DFT results

Crystal, Space group, System, Theory, Remark, Result
monoclinic ZrO2, P21/c, "Ti on Zr's site next to Y on Zr's site, charge -1, atom: Ti with 7 O at 1.82 to 2.54 Å, part of the defect", DFT (r2SCAN), -, net Bader charge on Ti in the ground state 2.31 e
reaction ZrCp2Cl2* + Al(CH3)3* → ZrCp2Cl* + Al(CH3)3Cl* on Al-terminated D023-ZrAl3(110), -, -, harmonic transition-state theory on optB88-vdW//rev-vdW-DF2, "the same calculation in rev-vdW-DF2 missed its lab check on barriers; the path may rise further; only an estimate, as no saddle converged", "log10 k_fwd (s⁻¹ per site, unit coverages) at 200 °C 9.3; log10 k_fwd (s⁻¹ per site, unit coverages) at 300 °C 10.1; log10 k_fwd (s⁻¹ per site, unit coverages) at 400 °C 10.6; 300 °C reverse rate constant per site at unit coverages, log10(k/s⁻¹) 9.4"